Calculated properties

MgCo3Mn6O16 [No. 156]
functional: PBEsol
remark: not the ground state; doubtful
net spin moment: 1.04 Bohr magnetons per atom

VFeCoGa [No. 216], +1.6% biaxial strain in the (001) plane, other dimensions held
functional: PBEsol
net spin moment: 0.24 Bohr magnetons per atom